{"formula": "gaseous Cr(PF3)⁺", "case": "sextet, cation of: (trifluorophosphine)chromium", "xc": "ωB97X-D3(BJ)", "Cr-P distance [Å]": 2.526}